Computed values

We ran HSE06 (on a learned potential's structures, which DFT didn't relax again where its forces were small, with any size correction from that potential's own relaxations, and in HSE06's lattice) on SrNb2O4 (#57) (ion: O, by: vacancy, charge: 0, directions: 1) and found that its migration barrier for O by vacancies in a neutral cell along the easiest path, by HSE06 is 2.55 eV.